Crystal  Space group  Functional  Result
triclinic Al3Ag5  P1  r²SCAN  interband ε2 (3 eV) 9.1; interband ε2 (5 eV) 3.7
La3Ni7Ga4  C2/m  r²SCAN  interband ε2 (0.5 eV) 82; interband ε2 (0.75 eV) 55; interband ε2 (1 eV) 38; interband ε2 (1.25 eV) 31; interband ε2 (1.5 eV) 28; interband ε2 (2 eV) 20
tetragonal AlCsSi  P4/nmm  r2SCAN+rVV10  interband ε2 (3 eV) 18; interband ε2 (5 eV) 6.0
monoclinic GaZn2Cu6  C2/m  r²SCAN  interband ε2 (3 eV) 9.7; interband ε2 (5 eV) 6.5
Sr2PtAl  Amm2  r²SCAN  interband ε2 (0.5 eV) 59; interband ε2 (0.75 eV) 37; interband ε2 (1 eV) 19; interband ε2 (1.25 eV) 16; interband ε2 (1.5 eV) 17; interband ε2 (2 eV) 8.7
rhombohedral ZnY2Te  R-3m  r2SCAN+rVV10  interband ε2 (0.5 eV) 38; interband ε2 (0.75 eV) 19; interband ε2 (1 eV) 16; interband ε2 (1.25 eV) 10; interband ε2 (1.5 eV) 12; interband ε2 (2 eV) 8.3
Ir4ZnB3  Pmmm  r²SCAN  interband ε2 (3 eV) 15; interband ε2 (5 eV) 12
Fe5Si  P-3m1  r²SCAN  interband ε2 (0.5 eV) 53; interband ε2 (0.75 eV) 39; interband ε2 (1 eV) 36; interband ε2 (1.25 eV) 28; interband ε2 (1.5 eV) 26; interband ε2 (2 eV) 17
tetragonal AgMoSc2  P4/mmm  r²SCAN  interband ε2 (3 eV) 14; interband ε2 (5 eV) 7.1
tetragonal Co2MgY2  P4/mbm  r²SCAN  interband ε2 (3 eV) 12; interband ε2 (5 eV) 3.6
cubic GaAuPdHf  F-43m  r²SCAN  interband ε2 (3 eV) 9.3; interband ε2 (5 eV) 13
tetragonal Cu2SrBS4  I-42m  r²SCAN  interband ε2 (0.5 eV) 26; interband ε2 (0.75 eV) 9.0; interband ε2 (1 eV) 2.7; interband ε2 (1.25 eV) 2.8; interband ε2 (1.5 eV) 2.2; interband ε2 (2 eV) 1.6